Crystal; System; Functional; Remark; Maximum total ionisation cross section by electron impact [Å²]
gaseous B(GeH3)Cl2; name: dichloro(germyl)borane; binary-encounter-Bethe (BEB) theory on G0W0 levels//ωB97X-D3(BJ); this method missed its lab check; 13.2